Relaxed structures from a DFT study of an N vacancy near the interface of SiO2 on the polar faces of Al0.25Ga0.75N

They can include metastable forms and reference structures, such as a clean host or a free molecule. Learned potentials proposed many of the starting structures, and made any amorphous part.

A reaction's end (Al20Ga59H8N74O73Si33, charge +1), relaxed in HSE06:
267
Lattice="11.4786 0 0 -0.4415 11.4701 0 0.8757 -0.6175 24.9292" pbc="T T T"
N 2.291 8.822 0.447
N 8.476 7.169 0.485
N 4.605 11.054 0.597
N 9.387 4.151 0.687
N 3.281 5.707 0.728
N 0.147 6.439 0.707
N 5.405 7.922 0.694
N 1.02 3.394 0.845
N 6.222 4.884 0.754
N 10.732 9.551 0.833
N 1.864 0.407 0.875
N 10.346 1.128 0.923
N 7.202 1.897 0.878
N 7.762 10.31 0.85
N 4.117 2.685 0.964
Ga 8.012 5.4 1.243
Ga 10.274 7.701 1.22
Ga 4.078 9.289 1.21
Al 1.032 10.047 1.247
Ga 6.776 0.075 1.346
Ga 3.728 0.839 1.305
Ga 11.138 4.694 1.332
Ga 1.907 7.023 1.263
Ga 7.202 8.5 1.3
Al 0.566 1.656 1.429
Ga 8.992 2.388 1.398
Ga 2.772 3.967 1.424
Al 5.004 6.166 1.378
Al 9.468 10.847 1.419
Ga 5.891 3.165 1.505
N 8.019 5.444 3.239
N 10.255 7.708 3.203
N 4.093 9.224 3.225
N 1.08 9.957 3.17
N 6.755 0.084 3.307
N 3.701 0.847 3.297
N 0.593 1.653 3.294
N 8.951 2.405 3.345
N 11.155 4.688 3.283
N 4.991 6.216 3.284
N 1.96 7.005 3.257
N 7.142 8.477 3.255
N 9.426 10.788 3.297
N 5.888 3.201 3.424
N 2.795 3.991 3.367
Ga 1.894 0.309 3.793
Ga 10.759 9.487 3.833
Ga 10.298 1.119 3.901
Ga 4.104 2.652 3.933
Ga 1.012 3.433 3.929
Ga 9.377 4.209 3.912
Al 6.306 4.976 3.914
Al 3.249 5.745 3.905
Ga 0.15 6.478 3.862
Ga 8.497 7.216 3.882
Al 5.409 7.986 3.863
Al 2.369 8.752 3.867
Ga 7.645 10.265 3.899
Ga 4.559 11.012 3.898
Ga 7.194 1.869 3.96
N 1.843 0.309 5.728
N 10.286 1.108 5.841
N 6.313 4.973 5.814
N 3.227 5.745 5.816
N 0.181 6.45 5.843
N 8.507 7.244 5.839
N 5.399 8.036 5.786
N 2.398 8.74 5.806
N 10.746 9.495 5.785
N 7.177 1.841 5.901
N 4.096 2.623 5.914
N 0.989 3.438 5.869
N 9.435 4.216 5.865
N 7.604 10.306 5.861
N 4.568 11.028 5.907
Ga 3.592 0.809 6.293
Ga 0.576 1.62 6.426
Ga 8.969 2.403 6.437
Ga 2.768 3.952 6.449
Al 11.179 4.697 6.438
Al 1.923 6.979 6.408
Ga 10.289 7.733 6.441
Ga 1.02 10.006 6.409
Ga 9.417 10.773 6.421
Al 6.766 0.092 6.477
Ga 5.897 3.188 6.474
Ga 8.075 5.465 6.503
Ga 5.005 6.251 6.492
Ga 7.168 8.507 6.488
Al 4.13 9.265 6.45
H 3.026 0.719 7.925
N 11.206 4.669 8.325
N 1.948 6.966 8.316
N 6.857 0.104 8.372
N 0.598 1.594 8.378
N 8.98 2.402 8.358
N 5.934 3.285 8.432
N 2.84 3.89 8.392
N 10.279 7.758 8.393
N 4.187 9.292 8.38
N 1.038 10.047 8.382
N 9.466 10.759 8.363
N 8.061 5.461 8.459
N 5.066 6.262 8.495
N 7.141 8.485 8.461
H 4.553 1.089 8.936
Ga 0.13 6.464 8.927
Ga 2.39 8.768 8.915
Al 1.761 0.305 9.001
Ga 10.274 1.104 8.951
Ga 7.235 1.925 9.024
Al 4.245 2.84 9.02
Ga 1.038 3.386 9.027
Ga 9.434 4.175 9.002
Ga 3.282 5.699 9.029
Ga 7.715 10.266 9.002
Al 6.363 4.998 9.137
Ga 8.527 7.244 9.101
Ga 10.765 9.506 9.07
Ga 4.756 11 9.124
Al 5.436 8.016 9.156
N 10.315 1.114 10.849
N 4.097 2.764 10.817
N 0.168 6.494 10.849
N 2.379 8.693 10.845
N 2.03 0.392 10.903
N 9.449 4.111 10.911
N 7.72 10.298 10.92
N 7.274 1.928 10.973
N 1.004 3.31 10.967
N 3.212 5.73 11.01
N 8.552 7.253 11.041
N 6.334 4.944 11.096
N 5.357 8.085 11.141
N 10.853 9.587 11.066
N 4.574 11.012 11.069
Al 1.884 6.96 11.175
Ga 3.842 1.011 11.473
Al 0.564 1.541 11.518
Al 9.054 2.377 11.54
Ga 11.206 4.678 11.511
Ga 6.848 0.131 11.554
Ga 5.857 3.1 11.616
Ga 1.201 10.055 11.571
Ga 9.46 10.835 11.552
Ga 2.737 3.917 11.673
Ga 8.184 5.417 11.659
Ga 10.35 7.742 11.737
Ga 7.236 8.55 11.687
Al 3.954 9.323 11.678
Ga 4.987 6.222 11.8
O 5.093 1.989 13.03
O 11.758 0.885 13.116
O 2.668 9.754 13.097
O 9.391 2.125 13.216
H 2.768 3.798 13.192
O 11.402 5.153 13.241
O 7.003 -0.016 13.314
H 10.563 7.861 13.254
O 8.72 5.243 13.365
O 7.526 8.937 13.449
O 4.992 6.041 13.618
O 9.122 11.029 13.72
Si 10.357 1.061 13.93
Si 7.525 10.421 14.053
Si 10.106 5.232 14.183
Si 5.222 2.281 14.647
O 3.303 7.714 14.592
Si 3.009 9.289 14.681
O 6.404 3.414 14.757
O 4.39 10.074 14.892
Si 4.153 6.368 14.957
O 3.752 2.738 15.132
O 10.187 3.987 15.2
O 3.007 5.245 15.23
O 10.111 6.543 15.164
O 10.701 1.448 15.452
O 5.621 1.024 15.56
O 6.922 10.474 15.562
O 1.181 3.245 15.671
Si 2.708 3.765 15.817
O 1.896 9.536 15.818
O 7.77 5.588 15.873
Si 5.377 10.924 15.855
Si 11.099 2.946 15.995
Si 7.139 4.079 16.055
O 5.054 6.589 16.322
Si 8.964 6.662 16.28
O 8.658 8.258 16.511
O 10.936 9.642 16.641
O 8.152 3.014 16.721
O 5.935 4.277 17.122
Si 0.978 9.382 17.167
Si 9.49 9.382 17.348
O 4.882 10.571 17.34
O 2.988 3.801 17.382
O 10.636 3.035 17.553
O 8.631 10.734 17.618
Si 5.598 5.768 17.652
O 9.477 6.168 17.731
O 1.087 7.926 17.913
Si 9.082 2.957 18.059
O 1.441 10.529 18.233
O 6.932 6.272 18.473
Si 3.143 4.613 18.747
O 4.399 5.64 18.715
O 9.892 8.907 18.845
Si 5.381 -0.464 18.899
Si 8.485 0.029 18.944
O 8.88 1.58 18.851
Si 8.439 5.768 18.91
O 8.597 4.157 19.049
O 1.838 5.537 18.983
O 6.913 -0.094 19.149
O 4.508 0.888 19.119
Si 1.386 7.06 19.279
Si 1.694 -0.375 19.755
O 3.411 3.428 19.796
O 4.456 9.724 19.785
O 2.111 1.173 19.948
O 2.607 7.811 20.018
Si 3.593 1.85 20.068
Si 9.964 9.837 20.179
O 11.203 10.86 20.183
O 8.91 6.487 20.271
O 11.578 6.886 20.27
O 8.673 10.784 20.255
Si 3.274 9.106 20.712
O 2.156 10.268 20.805
Si 10.183 7.121 21.046
O 10.039 8.712 21.316
O 4.327 1.89 21.504
O 5.782 -0.249 22.095
O 3.639 8.664 22.239
Si 5.231 1.161 22.597
O 10.083 6.459 22.556
O 5.348 4.201 23.232
O 1.562 7.301 23.246
O 6.131 8.632 23.181
O 11.466 4.281 23.293
O 6.416 1.941 23.388
O 10.189 1.919 23.382
O 8.768 4.108 23.398
O 2.749 4.688 23.358
O 7.381 6.25 23.401
O 1.534 0.861 23.521
Si 2.705 8.365 23.547
Ga 6.007 10.372 23.524
O 8.19 -0.567 23.591
O 4.659 6.61 23.554
O 8.713 8.321 23.573
O 10.32 10.338 23.639
O 4.117 0.646 23.741
Ga 7.007 3.716 23.724
Ga 1.189 5.564 23.676
Si 8.94 6.736 23.669
O 2.008 9.847 23.698
Si 10.198 3.461 23.797
Si 6.135 7.228 23.845
Ga 11.26 0.584 23.866
Si 4.196 5.073 23.852
Si 2.709 -0.067 24.041
Si 8.847 9.845 24.008
H 11.546 9.031 24.743
H 8.033 1.251 24.783
H 1.931 2.771 24.75
H 5.094 2.105 24.88
